Calculated properties

crystal  space group  case  theory  result
Sc3In3Ga2N8  C2/m  neutral Ga(In) (site 1 of 2), 48-atom cell, μi = μi(pure element)  PET-OMat-S (machine-learned potential)  E_f -0.7 eV
V2Pt3  I4/mmm  -  MEAM (force field)  K0 265 GPa
FeCo4Ni4  I4/mmm  -  DFT (LDA)  D(E) averaged from about 0.2 eV below to about 0.2 eV above EF 1.075 states/eV per atom; spin polarization around the Fermi energy -66.11 %; largest atomic spin magnetic moment 2.622 Bohr magnetons
RuSbAs  P21/c  -  OFR2  calculated VBM–CBM gap 0.3 eV